DFT results

Crystal	Symmetry	Case	Theory	Remark	Result
Cu	No. 225	Ta-F complex formed by replacing two Cu atoms with one Ta and one F, supercell, N$_{sites}$ = 108	RPBE on rescaled r2SCAN geometries	the same calculation in r2SCAN missed its lab check on indium's pairs in Cu and Ag; the interaction reaches far, so further shells and periodic images may matter	binding energy E$_{b}$ in the most energetically favorable arrangement identified (positive values indicate attraction) 0.579 eV
Ru	No. 194	Al-Ti complex formed by replacing two Ru atoms with one Al and one Ti, 96-site cell, d$_{pair}$ = 2.77 Å, site-to-site distance 2.65 Å, 4 host neighbors in common	PBEsol on rescaled r2SCAN geometries	the same calculation in r2SCAN missed its lab check on indium's pairs in Cu and Ag; may not be converged with the k-mesh	binding energy E$_{b}$ (positive values indicate an attractive interaction) -0.019 eV
RuAl	Pm-3m	Mn-Mn pair (Mn on Al's site), CsCl type structure, 108-site supercell, 3.02 Å apart, on lattice sites 2.98 Å apart, sharing 4 host neighbours, parallel moments	r2SCAN	not checked against measurements; the lone Mn would take another site where the host is poor in Ru	binding energy E$_{b}$ (positive values indicate an attractive interaction) -0.093 eV
CuAl$_{2}$	No. 140	Mn_Cu + C_i defect complex, θ phase, supercell of 96 sites, pair separation 2.15 Å, 2 common host neighbours, C coordinated by 4 Al	PBEsol on rescaled r2SCAN geometries	not checked against measurements; the functionals find different magnetic states	binding energy E$_{b}$ (positive values indicate an attractive interaction) 0.460 eV
isolated Zr atom on a suspended pristine 1T-HfSe$_{2}$ monolayer	-	-	r2SCAN+rVV10	this method missed its lab check; may not be converged	E$_{ads}$ at the most favorable site, referenced to the isolated atom, positive for binding 4.48 eV; energy at the penetration transition state, referenced to the free atom -2.41 eV; relative energy of the deepest site (zero: Zr atom in its bulk) 1.48 eV; transition-state energy for passing through the sheet, relative to bulk Zr 3.55 eV
Cs single atom + V_S(top) + V_S(bottom), same column, in free-standing 1H-NbS$_{2}$ monolayer	-	-	r2SCAN+rVV10 on rev-vdW-DF2 geometries	this method missed its lab check; noisy, as this method makes the sheet falsely magnetic; a lower state that displaces an atom of the sheet isn't counted	E$_{ads}$ at the most favorable site, referenced to the isolated atom, positive for binding 3.85 eV; energy at the most stable site relative to an adatom on the pristine sheet 0.02 eV
Mo	No. 229	Ru on one Mo site paired with F displaced from the center of a second, vacant Mo site, cell with 108 lattice sites, actual separation 3.75 Å, nominal site separation 4.46 Å, 2 bridging host atoms, F 5-fold coordinated to Mo	r2SCAN	this method missed its lab check on indium's pairs in Cu and Ag; may include binding to the vacancy beside F	binding energy E$_{b}$ (positive values indicate an attractive interaction) 0.067 eV
one Sn atom on free-standing monolayer 1H-MoTe2 with one Mo vacancy	-	-	RPBE on r2SCAN+rVV10 geometries	the same calculation in r2SCAN+rVV10 missed its lab check	E$_{ads}$ at the most favorable site, referenced to the isolated atom, positive for binding 3.20 eV; energy at the penetration transition state, referenced to the free atom -1.44 eV; energy at the most stable site relative to an adatom on the pristine sheet -2.50 eV; energy of the penetration transition state referenced to the adatom on the pristine sheet -0.74 eV
one Sc atom on a free-standing octahedral (1T) HfSe$_{2}$ monolayer missing one Se atom from its upper face	-	-	rev-vdW-DF2 on r2SCAN+rVV10 geometries	the same calculation in r2SCAN+rVV10 missed its lab check; a site away from the opening is lower	E$_{ads}$ at the most favorable site, referenced to the isolated atom, positive for binding 3.86 eV; energy at the most stable site relative to an adatom on the pristine sheet 0.29 eV
NiSi	No. 62	Pt_Ni + H_i defect complex, MnP structure type, 96 lattice sites, pair separation 3.73 Å, no common host nearest neighbours, H with 3 Ni and 2 Si nearest neighbours	PBEsol on rescaled r2SCAN geometries	not checked against measurements	binding energy E$_{b}$ (positive values indicate an attractive interaction) -0.001 eV
one V atom on free-standing monolayer 1T-ZrS2 with two S vacancies, one in each face and as close as they can be	-	-	rev-vdW-DF2 on r2SCAN+rVV10 geometries	the same calculation in r2SCAN+rVV10 missed its lab check; includes a lasting relaxation of the sheet; the empty opening is metastable	E$_{ads}$ at the most favorable site, referenced to the isolated atom, positive for binding 4.52 eV; energy at the penetration transition state, referenced to the free atom -3.11 eV; energy at the most stable site relative to an adatom on the pristine sheet -0.28 eV; energy of the penetration transition state referenced to the adatom on the pristine sheet 1.13 eV
Cs single atom on defective free-standing 1H-MoSe$_{2}$ monolayer with a four-atom vacancy (1 Mo + 3 neighbouring Se) cut from the upper side	-	-	r2SCAN+rVV10	this method missed its lab check	E$_{ads}$ at the most favorable site, referenced to the isolated atom, positive for binding 3.06 eV; energy at the penetration transition state, referenced to the free atom 1.06 eV; relative energy of the deepest site (zero: Cs atom in its bulk) -2.29 eV; transition-state energy for passing through the sheet, relative to bulk Cs 1.83 eV; energy at the most stable site relative to an adatom on the pristine sheet -1.23 eV; energy of the penetration transition state referenced to the adatom on the pristine sheet 2.89 eV
one Na adatom on freestanding intact graphene with the in-plane lattice expanded by 2% biaxially	-	-	RPBE on r2SCAN+rVV10 geometries	the same calculation in r2SCAN+rVV10 missed its lab check; may not be converged	E$_{ads}$ at the most favorable site, referenced to the isolated atom, positive for binding 0.64 eV; energy at the penetration transition state, referenced to the free atom 12.08 eV
Al	No. 225	Mo_Al + N_i defect complex, cell with 108 lattice sites, defect–defect distance 4.29 Å, 1 bridging host atom, N 4-fold coordinated to Al	PBEsol on rescaled r2SCAN geometries	not checked against measurements; the interaction reaches far, so further shells and periodic images may matter; may not be converged with the k-mesh	binding energy E$_{b}$ (positive values indicate an attractive interaction) 0.106 eV
NiAl	No. 221	off-center F_Ni paired with off-center O_Ni, CsCl type structure, 108-site supercell, 2.35 Å apart, on lattice sites 2.86 Å apart, sharing no host neighbours, F beside 2 Al, O beside 4 Al and 1 Ni	RPBE on rescaled r2SCAN geometries	not checked against measurements; may include binding to the vacancies beside the guests; the interaction reaches far, so further shells and periodic images may matter	binding energy E$_{b}$ (positive values indicate an attractive interaction) 0.835 eV
Co	No. 225	Ti_Co + O_i defect complex, supercell, N$_{sites}$ = 108	RPBE on rescaled r2SCAN geometries	not checked against measurements	binding energy E$_{b}$ in the most energetically favorable arrangement identified (positive values indicate attraction) 0.813 eV
Zn single atom on defective free-standing 1H-MoTe$_{2}$ monolayer with one missing Mo atom	-	-	r2SCAN+rVV10	this method missed its lab check	E$_{ads}$ at the most favorable site, referenced to the isolated atom, positive for binding 2.38 eV; energy at the penetration transition state, referenced to the free atom -0.17 eV; relative energy of the deepest site (zero: Zn atom in its bulk) -0.69 eV; transition-state energy for passing through the sheet, relative to bulk Zn 1.52 eV; energy at the most stable site relative to an adatom on the pristine sheet -2.17 eV; energy of the penetration transition state referenced to the adatom on the pristine sheet 0.04 eV
Rh	No. 225	Ti_Rh + N_i defect complex, separated by 2.03 Å, 4 host atoms adjacent to both, 5 Rh around N, 108-site supercell	RPBE on rescaled r2SCAN geometries	not checked against measurements; the interaction reaches far, so further shells and periodic images may matter	binding energy E$_{b}$ (positive values indicate an attractive interaction) 0.355 eV
single Sc adatom on a free-standing pristine InSe monolayer	-	-	RPBE on r2SCAN+rVV10 geometries	the same calculation in r2SCAN+rVV10 missed its lab check; a lower state that displaces an atom of the sheet isn't counted	E$_{ads}$ at the most favorable site, referenced to the isolated atom, positive for binding 2.74 eV
V single atom on freestanding graphene with a one-hexagon pore whose 6 edge atoms are singly passivated by F	-	-	HSE06+rVV10 on r2SCAN+rVV10 geometries	the same calculation in r2SCAN+rVV10 missed its lab check; a lower state that displaces an atom of the sheet isn't counted	E$_{ads}$ at the most favorable site, referenced to the isolated atom, positive for binding 1.50 eV; energy at the most stable site relative to an adatom on the pristine sheet -0.74 eV
Ir	Fm-3m	Mn-Mn pair (Mn on Ir's site), 108-site supercell, 4.72 Å apart, on lattice sites 4.72 Å apart, sharing 2 host neighbours, antiparallel moments	PBEsol on rescaled r2SCAN geometries	the same calculation in r2SCAN missed its lab check on indium's pairs in Cu and Ag	binding energy E$_{b}$ (positive values indicate an attractive interaction) -0.017 eV
atomic silicon (one atom) on free-standing pristine ML 1H-WS$_{2}$	-	-	HSE06-D3(BJ) on r2SCAN+rVV10 geometries	barely checked against measurements; a lower state that displaces an atom of the sheet isn't counted	adsorption energy E$_{ads}$ at the most favourable site (referenced to the free atom, positive means bound) 1.46 eV
one lead atom on an unsupported 1H-WSe$_{2}$ monolayer with two neighbouring columns of selenium removed	-	-	r2SCAN+rVV10	this method missed its lab check	E$_{ads}$ at the most favorable site, referenced to the isolated atom, positive for binding 3.49 eV; energy at the penetration transition state, referenced to the free atom -1.22 eV; relative energy of the deepest site (zero: Pb atom in its bulk) -0.38 eV; transition-state energy for passing through the sheet, relative to bulk Pb 1.88 eV; energy at the most stable site relative to an adatom on the pristine sheet -2.56 eV; energy of the penetration transition state referenced to the adatom on the pristine sheet -0.29 eV
one Pd atom adsorbed on a freestanding 1H-MoS$_{2}$ monolayer bearing one upper-surface V_S, at 6% biaxial tension	-	-	rev-vdW-DF2 on r2SCAN+rVV10 geometries	the same calculation in r2SCAN+rVV10 missed its lab check	E$_{ads}$ at the most favorable site, referenced to the isolated atom, positive for binding 4.81 eV; energy at the penetration transition state, referenced to the free atom -2.41 eV; energy at the most stable site relative to an adatom on the pristine sheet -2.13 eV; energy of the penetration transition state referenced to the adatom on the pristine sheet 0.26 eV
one N atom on substrate-free graphene with a hexagonal six-vacancy cluster and O_C substitutions at its 6 rim sites	-	-	rev-vdW-DF2 on r2SCAN+rVV10 geometries	barely checked against measurements	adsorption energy E$_{ads}$ at the most favourable site (referenced to the free atom, positive means bound) 3.31 eV
Cr adatom on freestanding pristine 1H-MoS$_{2}$ monolayer, biaxially stretched by 6%	-	-	HSE06+rVV10 on r2SCAN+rVV10 geometries	the same calculation in r2SCAN+rVV10 missed its lab check	E$_{ads}$ at the most favorable site, referenced to the isolated atom, positive for binding 2.30 eV; energy at the penetration transition state, referenced to the free atom -1.17 eV
one Pb atom on a free-standing 1H-MoTe$_{2}$ sheet with an O impurity on one Te site of the upper surface	-	-	HSE06+rVV10 on r2SCAN+rVV10 geometries	the same calculation in r2SCAN+rVV10 missed its lab check	E$_{ads}$ at the most favorable site, referenced to the isolated atom, positive for binding 1.80 eV; energy at the most stable site relative to an adatom on the pristine sheet -0.61 eV
one F atom on free-standing monolayer 1H-WSe2 with one Se vacancy in the upper face	-	-	RPBE-D3(0) on r2SCAN+rVV10 geometries	barely checked against measurements	adsorption energy E$_{ads}$ at the most favourable site (referenced to the free atom, positive means bound) 3.79 eV; adsorption energy referenced to ½ F$_{2}$, at the deepest site -2.81 eV; energy relative to an adatom on the pristine sheet, at its deepest site -2.12 eV
single S atom on free-standing graphene, V6 pore, 6 rim C–F terminations (one F per rim atom)	-	-	RPBE-D3(0) on r2SCAN+rVV10 geometries	barely checked against measurements	adsorption energy E$_{ads}$ at the most favourable site (referenced to the free atom, positive means bound) 1.20 eV; energy relative to an adatom on the pristine sheet, at its deepest site -0.59 eV
one N atom on a suspended h-BN monolayer with a six-atom vacancy formed by removing one ring	-	-	r2SCAN+rVV10	barely checked against measurements	adsorption energy E$_{ads}$ at the most favourable site (referenced to the free atom, positive means bound) 4.63 eV; adsorption energy referenced to ½ N$_{2}$, at the deepest site 0.15 eV; energy relative to an adatom on the pristine sheet, at its deepest site -4.45 eV